First-principles data

We ran HSE06-D3(BJ)//r2SCAN+rVV10 with a ωB97M-V cluster correction on the etch step (*Ge)2GeCl2 → the surface without it + GeCl2(g) (GeCl2 leaving; once the site has reacted with 1 Cl2) on Si$_{0.5}$Ge$_{0.5}$(100)-(2×1), with one Cl on each dimer atom (at a site where one Ge atom starts bonded to Cl at 2.14, Cl at 2.25, Ge at 2.43, Ge at 2.53 Å, 1.22 nm² cell) (remark: r2SCAN+rVV10 missed its lab check on barriers; a lower path may exist; includes the strain of a crowded layer; one random arrangement of the alloy) and found that its activation barrier (from the start of the path) is 1.05 eV, its reverse barrier (from an intermediate) is 1.06 eV and its overall barrier (largest rise from any state to a later one, desorption included) is 1.05 eV.